| crystal | system | method | remark | monolayer formation energy per molecule from the uncoated substrate and the vapor (negative values favorable) [eV] | WF of the uncoated surface [eV] |
|---|---|---|---|---|---|
| pristine Cu(100) | ordered monolayer of the amine C4H11N (R-NH2 → RNH2*, R = butyl), 5.26 molecules per nm², 2 per cell | r²SCAN+rVV10 on rev-vdW-DF2 geometries | not checked against measurements | -0.96 | 4.66 |